Computed values

Calculations on ordered GaP<sub>0.25</sub>As<sub>0.75</sub> in Pmm2, No. 25 with PBEsol yield a bulk modulus of 73 GPa.
Calculations on NaMgF3 in Pnma (+1.5% uniaxial strain along [100]) with PBEsol yield a maximum distance from Na to its first-shell neighbors of 2.699 Å and an average Poisson strain of -0.419 %.
Calculations on PdFe in P6<sub>3</sub>/mmc, No. 194 (under biaxial strain of -1% in the (0001) plane) with PBEsol yield a lattice constant a of 2.647 Å, a unit-cell edge length c of 8.622 Å, a D<sub>calc</sub> of 10.30 g/cm³, an average nearest-neighbor distance of 2.642 Å, a shortest Fe–neighbor distance in the first coordination shell of 2.642 Å and a maximum distance from Fe to its first-shell neighbors of 2.647 Å.
With MACE-MPA-0+D3(BJ) (machine-learned potential), we obtain for AlBiO<sub>3</sub> in P4mm, No. 99 a formation enthalpy of -2.34 eV/atom.
Calculations on WLaSrRbO<sub>6</sub> in F-43m, No. 216 with PBE yield a formation enthalpy of -2.62 eV/atom.
Calculations on FeSi-type RuSi in P2<sub>1</sub>3, No. 198 with PBE (remark: doubtful: the gap is so narrow that the bands may be inverted) yield a m<sub>h</sub>* (harmonic average over directions) of 1.119 mₑ.
Calculations on GeHfO4 in Cmmm with PBEsol (remark: without LO-TO splitting) yield a maximum zone-center phonon frequency (no LO-TO splitting) of 800 cm⁻¹.
With r2SCAN, we obtain for ordered W<sub>0.25</sub>Mo<sub>0.75</sub>Te<sub>2</sub> in Imm2, No. 44 (under uniaxial strain of +1.5% in the [001] direction) (remark: doubtful) an effective mass of electrons of 0.58 mₑ.
Calculations on TaW<sub>3</sub>S<sub>4</sub>Se<sub>4</sub> in P3m1, No. 156 (under biaxial strain of +0.8% in the (0001) plane) with GFN1-xTB (tight binding) yield a near-Fermi-level density of states (DOS, window half-width ≈ 0.4 eV) of 0.281 states/eV per atom, an E(ε) − E(0) of 1.434 meV/atom and an average in-plane stress (σ<sub>xx</sub> + σ<sub>yy</sub>)/2 (tensile > 0) of 1.604 GPa.
Calculations on PtCo<sub>6</sub>Fe<sub>5</sub> in Pmmm, No. 47 ([100]–[001] shear strain: +1.8%) with LDA yield a near-Fermi-level density of states (DOS, window half-width ≈ 0.4 eV) of 1.053 states/eV per atom, a spin polarisation of the electronic states near the Fermi level of -36.67 %, a maximum spin magnetic moment on a single atom of 2.587 μ_B, an E(ε) − E(0) of 1.546 meV/atom and a stress in shear of 2.528 GPa.
With PBE, we obtain for ordered Zr<sub>0.5</sub>Hf<sub>0.5</sub>Cu in Pmma, No. 51 a computed band gap of 0.00 eV.
With PET-OMat-S (machine-learned potential), we obtain for Co<sub>7</sub>Cu in P4/mmm, No. 123 a V/N of 11.0 A^3/atom.
With PBE, we obtain for Ni4N in P-43m (-1% biaxial strain in the (001) plane) a V/N of 10.9 A^3/atom.
With PET-MAD-S 1.6 (machine-learned potential), we obtain for Al<sub>3</sub>Rh in Pm-3m, No. 221 a formation enthalpy of -0.54 eV/atom.
With PBEsol, we obtain for ordered Mg<sub>0.5</sub>Zn<sub>0.5</sub>O in R-3m, No. 166 a V/N of 9.6 A^3/atom.
With PBEsol, we obtain for ordered Sn<sub>0.4</sub>Ge<sub>0.6</sub>Te in C2/m, No. 12 (under biaxial strain of +1.5% in the (001) plane) a lattice constant a of 14.46 Å, a b lattice parameter of 4.341 Å, a unit-cell edge length c of 10.39 Å, a D<sub>calc</sub> of 6.391 g/cm³, an average nearest-neighbor distance of 2.989 Å and a shortest Ge–neighbor distance in the first coordination shell of 2.946 Å.
With PET-OMat-S (machine-learned potential), we obtain for ordered Sc<sub>0.5</sub>Al<sub>0.5</sub>N in R3m, No. 160 (under biaxial strain of -0.75% in the (10-10) plane) a V/N of 12.5 A^3/atom.
Calculations on a free-standing 2D crystal of TiSSe with PBEsol yield a m<sub>h</sub>* (harmonic average over directions) of 0.351 mₑ.
With PBEsol, we obtain for Hf<sub>2</sub>PbBaO<sub>6</sub> in P4/mmm, No. 123 (at 7.5 GPa) a relative volume change of -3.904 %.
With PBEsol, we obtain for B<sub>4</sub>PN<sub>3</sub> in P-43m, No. 215 a formation enthalpy of -0.66 eV/atom.
Calculations on ordered Zr<sub>0.5</sub>Ti<sub>0.5</sub>N in P-6m2, No. 187 (under biaxial strain of +0.75% in the (0001) plane) with PBEsol (remark: without LO-TO splitting) yield a maximum zone-center phonon frequency (no LO-TO splitting) of 676 cm⁻¹.
Calculations on ordered W<sub>0.5</sub>Mo<sub>0.5</sub>O<sub>3</sub> in Fm-3m, No. 225 (under biaxial strain of +2% in the (001) plane) with PET-OMat-S (machine-learned potential) yield a V/N of 14.6 A^3/atom.
Calculations on half-Heusler NiHfSi with SevenNet-0 (machine-learned potential) (remark: without LO-TO splitting) yield a maximum zone-center phonon frequency (no LO-TO splitting) of 262 cm⁻¹.
Calculations on Mn6AuGaC2 in P4/mmm (+0.5% biaxial strain in the (100) plane) with PBE yield a density of states at the Fermi energy of 0.614 states/eV per atom, a spin polarisation of the electronic states near the Fermi level of -54.51 %, a maximum spin magnetic moment on a single atom of 2.686 μ_B, an E(ε) − E(0) of 0.526 meV/atom and an average in-plane stress (σ<sub>xx</sub> + σ<sub>yy</sub>)/2 (tensile > 0) of 1.461 GPa.
Calculations on B1 SnC with PBE yield a bulk modulus of 118 GPa.
With PBE+D3(BJ), we obtain for ZnSn<sub>3</sub>O<sub>4</sub> in Pmm2, No. 25 (35% unlike-species pairs, Pmm2 ordering) a lattice constant a of 3.810 Å, a b lattice parameter of 7.775 Å, a unit-cell edge length c of 4.703 Å, a D<sub>calc</sub> of 5.788 g/cm³ and an average nearest-neighbor distance of 2.121 Å.
Calculations on a sheet of AuAlSe2 (+1.5% biaxial strain in its plane) with PBE0@PBE yield a computed band gap of 2.04 eV.
Calculations on Be2Pd3 in Fmmm with PBE (remark: doubtful: it relaxed to a cell whose proportions differ from the given one's by over 8%) yield a V/N of 12.1 A^3/atom.
With r2SCAN, we obtain for PTaO4 in Cmmm (remark: doubtful: it relaxed to a cell whose proportions differ from the given one's by over 8%) a V/N of 9.5 A^3/atom.
With PBEsol, we obtain for ordered Hf<sub>0.5</sub>Zr<sub>0.5</sub>O<sub>2</sub> in P-4m2, No. 115 (under biaxial strain of -1.5% in the (001) plane) a computed band gap of 4.33 eV.
With PBEsol, we obtain for Sn<sub>2</sub>LaKSe<sub>6</sub> in P4/mmm, No. 123 (same cell size and shape as KLaSn<sub>2</sub>S<sub>6</sub>) an average nearest-neighbor distance of 2.681 Å and an avg. NN distance at the Se site (2 neighbors) of 2.559 Å.
Calculations on ordered Sn<sub>0.2</sub>Si<sub>0.8</sub>C in I-4, No. 82 with PET-OMat-S (machine-learned potential) (remark: without LO-TO splitting) yield a maximum zone-center phonon frequency (no LO-TO splitting) of 802 cm⁻¹.